DFT results

| Compound | Space group | Case | Theory | Remark | Result | lab value |
|---|---|---|---|---|---|---|
| free-standing (010) slab of polar orthorhombic (Pca21) ZrO2 with 6 cation layers | - | polar axis: c, adsorbed H2O: 3 per face, cell area: 27 Å² | r2SCAN+rVV10 | not checked against measurements | layer-averaged cation Bader charge (cation layer 1 from the surface, mean of top and bottom) 2.69 e; layer-averaged cation Bader charge (cation layer 2 from the surface, mean of top and bottom) 2.68 e; layer-averaged cation Bader charge (cation layer 3 from the surface, mean of top and bottom) 2.68 e | - |
| ZrO + I channel of gas-phase ZrOI dissociation | - | - | r2SCAN-D4//ωB97X-D3(BJ) | not checked against measurements; a ground state's spin is unsure | bond dissociation energy at 0 K 3.53 eV | - |
| hcp magnesium | P6_3/mmc, no. 194 | - | RPBE | - | unit-cell parameter a 3.230 Å; c-axis length 5.245 Å | a = 3.209, c = 5.21 Å (298 K) |
| bimolecular oxidative-addition reaction between Ir(CH2CHCH2)(CO)3(g) and H2O(g) producing IrH(CH2CHCH2)(OH)(CO)3(g) | - | - | ωB97M-V//ωB97X-D3(BJ) | this method missed its lab check on transition metals' reaction enthalpies | H(products) − H(reactants) at 298 K 89.8 kJ mol⁻¹; Gibbs free energy of the products relative to the reactants at 100 °C and 1 bar 141.4 kJ mol⁻¹; Gibbs free energy of the products relative to the reactants at 200 °C and 1 bar 155.4 kJ mol⁻¹; Gibbs free energy of the products relative to the reactants at 300 °C and 1 bar 169.2 kJ mol⁻¹; Gibbs free energy of the products relative to the reactants at 400 °C and 1 bar 182.9 kJ mol⁻¹ | - |